{"compound": "WMo3S8", "space_group": "Pmm2, no. 25", "system": "neutral native W interstitial, 24-atom supercell, referenced to the pure elements", "method": "DFT-PBE", "remark": "doubtful: it includes the strain energy of another functional's geometry", "defect formation energy [eV]": 3.41}